DFT results

| Formula | Space group | Case | Method | Remark | Result |
|---|---|---|---|---|---|
| TiSnSr2O6 | Pmm2 | - | LAK | - | V/N 13.0 Å³ per atom |
| Pt3FeZr2 | R-3m | - | MACE-MPA-0 (machine-learned potential) | without LO-TO splitting | top zone-centre optical mode 277 cm^-1 |
| lutetium niobate | P2/c | biaxially strained by -0.75% in the (001) plane | r2SCAN meta-GGA | - | lattice parameter a 5.021 Å; lattice parameter b 5.323 Å; lattice parameter c 5.284 Å; crystal density 7.835 g/cm^3; mean nearest-neighbor separation 1.959 Å; shortest center-to-vertex distance in the O coordination polyhedron 1.858 Å |
| SnFeBa2O6 | P4/mmm | - | PET-OMat-S (machine-learned potential) | - | V/N 14.0 Å³ per atom |